Compound	Symmetry	Functional	Volume per atom [Å³ per atom]
ordered In0.8Ga0.2As0.1P0.1Sb0.8	C222	r2SCAN	32.2
Ge5Si4C	Imm2	GFN1-xTB (tight binding)	20.2